Simulation summary

A Cl atom (bonded to Si, and to Al of the surface; Cl-Si 2.09 Å, Cl-surface Al 2.38 Å) of intact adsorbed SiCl4 on AlN(0001) with 75% F coverage relative to the top-layer Al sites (coverage 1.00 per nm²) was studied in HSE06 ΔSCF on r2SCAN+rVV10 geometries (remark: its lab check passed, but had no case like this; the slab has an unscreened polarization field; the slab's own field lowers the top's lines by roughly 0.55 eV against the substrate's; at best metastable, as a reacted form is lower; a bond of the surface opens), where its core-level Cl 2p3/2 binding energy (from the vacuum level of the adsorbate-free surface, calibrated to one measured line) equals 207.10 eV. Vacancy-mediated migration of iron in tetragonal Si2 W1 (space group I4/mmm) (on W's site, paired with a vacancy of W) was studied in PBEsol on r2SCAN geometries (remark: the same calculation in r2SCAN missed its lab check; may not be converged with the cell's size; an upper bound), where its activation energy of diffusion at a fixed vacancy concentration equals 6.64 eV. Within DFT-r2SCAN, interstitial hydrogen in zinc-blende CdTe (space group F-43m) (charge -1, atom: Cd with 1 H at 1.95 Å, 4 Te at 2.84 to 3.33 Å and 1 Cd at 3.35 Å, 2.0 Å from the defect) is found to have a Bader charge of Cd (ground state) of 0.66 e and a change in the Bader charge of Cd (from the perfect crystal) of 0.06 e. Within r2SCAN ΔSCF on r2SCAN+rVV10 geometries, a C atom (in C4H12NO3Si; bonded to N and 3 C) of the adsorbed product of the step O-SiH2(NHtBu)* + O3 → O-SiH(NHtBu)(OOOH)* (earlier: SiH2(NHtBu)2 binds at O-H and loses NHtBu as tBuNH2) on silanol-terminated SiO2 (α-cristobalite, (101) face) with 4.9 single ≡Si–OH sites per nm² (coverage 0.61 per nm²) (remark: its lab check passed, but had no case like this; the product may have lower forms) is found to have a core-level C 1s binding energy (from the vacuum level of the adsorbate-free surface, calibrated to one measured line) of 291.63 eV.